| Formula | Symmetry | System | Theory | E$_{surf}$ [J m-2] |
|---|---|---|---|---|
| orthorhombic NaCuS$_{2}$ (sodium copper sulfide) | No. 58 | (010) face | r²SCAN+rVV10 | 0.37 |